First-principles data

formula & space group & functional & remark & result \\
\hline
AlGaNP & P3m1 & PBEsol & without LO-TO splitting & highest Γ-point phonon frequency 705 cm-1 \\
Mg2BeS3 & Cc & r2SCAN & - & atomic volume 19.6 Å^3/atom \\